Computed values

Within r2SCAN+U, La2NiSnO6 (P21/c) is found to have an abs(m_spin) on Ni (SOC) of 1.71 μ_B.

TlCu(CO₃)(OH) (No. 176) was studied in r2SCAN+rVV10, where its abs(m_spin) on Cu (SOC) equals 0.70 μ_B and its net spin moment μS from a spin-orbit calculation equals 1.00 μB per formula unit.